Compound	Symmetry	System	measured	Theory	Remark	Result
Ti2NbIn(1 1 0) slab	P4/mmm	t_film = 9.4 Å	-	MS1	-	electronic density of states near the Fermi level (within about 0.2 eV) 1.255 states/eV per atom
Mg2Zn4In3GaO12	Pm	-	-	HSE06@PBE	-	theoretical band gap 2.42 eV
Ra2Sn	Fm-3m	-	-	r2SCAN	-	unit-cell edge length a 8.656 Å
CoC4N2H4Cl2	-	two-dimensional crystal	-	HISS	-	ionization potential (IP) 6.98 eV
Ba2MgBiO6	Fm-3m	Cd_Mg defect, 1 out of 4	-	MVS	-	electronic density of states near the Fermi level (within about 0.4 eV) 0.725 states/eV per atom
SrScSb	I4/mmm	V_Sb^{×} defect, 30-atom supercell, elemental reference states	-	HSE06	doubtful: it includes the strain energy of another functional's geometry	defect formation enthalpy ΔHf 4.33 eV
BaSrPt(1 1 0) slab	F-43m	t_film = 15.8 Å	-	PBEsol	-	vacuum work function 2.47 eV
LiH2N	-	Ni_Li defect in a sheet, 25% Ni doping	-	v2-sregTM	-	electron affinity χ 3.15 eV
LaTa2N4	Cmcm	Hf_La defect, 1 out of 6	-	PBEsol	-	electronic density of states near the Fermi level (within about 0.4 eV) 0.186 states/eV per atom
chalcopyrite ZnSiAs2	I-42d	-	band gap = 1.7 eV (chalcopyrite, 298 K)	MS-PBEl	-	theoretical maximum bandgap in the neighbourhood of the Fermi energy 1.373 eV; theoretical energy gap between occupied and unoccupied states 1.373 eV
BaMg6Ag2Au2	Amm2	-	-	r2SCAN	-	average volume per atom 22.1 Å^3/atom
ScNi4Ga	Cmmm	-	-	HISS	-	electronic density of states near the Fermi level (within about 0.4 eV) 0.380 states/eV per atom
Mg3Y3PtSi2	P31m	As_Si defect, 1 out of 12	-	r2SCAN	-	unit-cell edge length a 7.244 Å; c lattice constant 4.233 Å; average distance from the impurity site to the 9 nearest atoms 2.992 Å; atomic volume change ΔΩ/Ω0 0.019 %
Ag3SnSe3	R-3	Ga_Sn defect, 1 out of 4	-	r²SCAN+SOC	doubtful: the cells may differ in a second way, such as a distortion that only some of them made, so their differences needn't come from the stated change	electronic density of states near the Fermi level (within about 0.4 eV) 0.222 states/eV per atom
Mg4Au5Al(1 1 0) slab	P4/mmm	t_film = 9.2 Å	-	r2SCAN	-	surface formation energy 0.86 J/m^2
6H-perovskite Ba3CaRu2O9	-	-	-	PBEsol+U	not the ground state	theoretical energy gap between occupied and unoccupied states 0.110 eV
W7Co6	R-3m	-	-	PBEsol	-	electronic density of states near the Fermi level (within about 0.4 eV) 0.892 states/eV per atom
TiAu2Sn	P4/mmm	Sn_Au^{×} defect, supercell size: 32 atoms	-	PBEsol	-	electronic density of states near the Fermi level (within about 0.4 eV) 0.627 states/eV per atom
Ca4Ag16Bi3Sb	P-43m	-	-	r2SCAN	-	formation energy from the elements -0.24 eV per atom
BaCaPb	P4/nmm	(001) surface, 8.4 Å film	-	r2SCAN	-	theoretical band gap 0.50 eV
RbSc5Te8	C2/m	-	-	SOGGA	doubtful: it includes the strain energy of another functional's geometry	formation energy from the elements -1.19 eV per atom
Co4Ni2Al9	R3	-	-	PBEsol	-	formation energy from the elements -0.52 eV per atom
La2Ir4NiGe3	P-4m2	Au_Ir defect (site 1 of 3), 1 out of 12	-	r2SCAN	-	substitution energy E_sub 1.17 eV
AuAg(10-10) slab	P-3m1	t_film = 9.9 Å	-	PBEsol	doubtful: the cells may differ in a second way, such as a distortion that only some of them made, so their differences needn't come from the stated change	surface formation energy 1.01 J/m^2